crystal, symmetry, functional, theoretical band-gap energy [eV]
Cu2InFeSe4, "I-42m, #121", GGA-PBEsol, 0.00